Computed values

Q: What does r2SCAN give for a neutral N vacancy (next to 6 Ta) in Ta2WN3 in P-6m2 (24-atom cell, from the pure elements)?
A: The defect formation energy is 4.08 eV.